First-principles data

a vacancy of Ni in amorphous Ni50Ta50, mean over sites | PBEsol on r2SCAN geometries (remark: not checked against measurements; a learned potential made the glass; only 2 sites gave a value; sites were chosen for an easy hop of the host's atom) | barrier for a neighbouring Ni atom to hop in: 1.50 eV